Computed values

indium phosphate (011) grown on zinc germanium phosphide (100); r2SCAN+rVV10 with HSE06 band edges; valence offset (film less substrate): -2.89 eV; conduction offset (film less substrate): -0.23 eV
SrHfO3/NaTaO3 on BaTi0.75Ge0.25O3(001); a dielectric-dependent hybrid + spin-orbit coupling; hole barrier from the first layer into the second: -0.232 eV; calculated first layer's gap: 6.293 eV; calculated second layer's gap: 4.100 eV
Bi2TeO5(100) with a CoPt(001) overlayer; r2SCAN+rVV10 (remark: this method failed a lab check: work of separation); work of separation: 1.26 J/m²
Al incorporated on Ga or In sites at the In0.25Ga0.75N/GaN(0001) heterojunction interface, 2D concentration of 2.85×10¹⁴ atoms per cm²; HSE06; segregation energy (from the interior of GaN): -0.07 eV; segregation energy (from the interior of In0.25Ga0.75N): 0.01 eV; partition energy (inside In0.25Ga0.75N less inside GaN): -0.08 eV; shift of the band offsets (In0.25Ga0.75N less GaN): 0.04 eV
cobalt disilicide (111)/1L tin diselenide contact; r2SCAN+rVV10; unrelaxed work of separation: 1.079 J/m²; spacing: 2.278 Å; work function of the contact: 5.258 eV; change of vacuum level on adding the sheet: -0.260 eV
Mo0.75W0.25S2 on GaSe; r2SCAN+rVV10 with HSE06 band edges (remark: this method failed a lab check: barrier for holes); hole barrier from the lower sheet into the upper: -0.185 eV
LaZn5/AlGaN2(0001) interface; r²SCAN; interface energy: 1.11 J/m²
In(101) on La2SiO5(100) (X1 oxyorthosilicate structure); r2SCAN+rVV10 with HSE06 band edges; electron barrier: 2.27 eV